We ran mTASK on SrAuBi in P63mc and found that its computed band gap is 0.00 eV.
We ran r2SCAN on the (110) face of tetragonal VNi2Ga in P4/mmm, No. 123 (3.7-Å-thick slab) and found that its γ_surf is 1.97 J/m^2.
When Zr(Pt) in MnP-type PtSi (6.25% Zr substitution) is calculated with r2SCAN, the electronic density of states near the Fermi level (within about 0.4 eV) is 0.281 states/eV per atom.
We ran AM05 on Fe(Pd) in MoSi2-type Ti2Pd in I4/mmm, No. 139 (1 out of 9) and found that its electronic density of states near the Fermi level (within about 0.4 eV) is 0.820 states/eV per atom.
We ran r2SCAN on tetragonal Mg8Ga2SnPb in I4/mmm, No. 139 and found that its ΔEf is -0.16 eV per atom.
We ran WC on cubic LaAg5 in F-43m, No. 216 and found that its electronic density of states near the Fermi level (within about 0.4 eV) is 0.495 states/eV per atom.
We ran TASK on the (010) face of monoclinic HgTl2SnI4 in C2/m, No. 12 (11.6-Å-thick slab) and found that its computed direct gap Eg,dir is 2.716 eV.
We ran MVS on Y(Hf) in rhombohedral Hf2V3Rh in R-3m, No. 166 (1 out of 8) (remark: doubtful: the average over energy may be far from the value at the Fermi level itself, and can even change the other way) and found that its electronic density of states near the Fermi level (within about 0.4 eV) is 0.873 states/eV per atom.